AcBeThN3 [P21/m]
functional: r²SCAN
average net Bader charge per Be atom: 1.69 e
average net Bader charge per Ac atom: 2.02 e
average net Bader charge per Th atom: 2.38 e
average net Bader charge per N atom: -2.03 e

SrIrCuAl5 [Imm2]
functional: r²SCAN
average net Bader charge per Sr atom: 1.36 e
average net Bader charge per Ir atom: -4.62 e
average net Bader charge per Cu atom: -2.89 e
average net Bader charge per Al atom: 1.23 e

Mg₂PdZn₃ [R3̄m]
functional: r²SCAN
average net Bader charge per Mg atom: 1.55 e
average net Bader charge per Pd atom: -1.63 e
average net Bader charge per Zn atom: -0.49 e

Sr₆Ag₂NS [P2₁/c]
functional: r²SCAN+rVV10
average net Bader charge per Sr atom: 1.27 e
average net Bader charge per Ag atom: -1.98 e
average net Bader charge per N atom: -2.06 e
average net Bader charge per S atom: -1.62 e